| crystal | space group | method | shifted height of the branch point above the valence-band top [eV] |
|---|---|---|---|
| Cd4TeS3 | P-43m | derived from HSE06 and from an estimate of the branch point (r²SCAN) | 1.485 |